First-principles data

| Compound | Space group | Functional | Minimum interatomic distance [Å] |
|---|---|---|---|
| Ba₄PoI₄ | #12 | r²SCAN | 3.439 |
| Pt₂ZnSi₂ | #12 | PBEsol | 2.376 |
| CsPdBr₃ | #12 | HSE06 | 2.419 |
| strontium selenite | #11 | r²SCAN | 1.706 |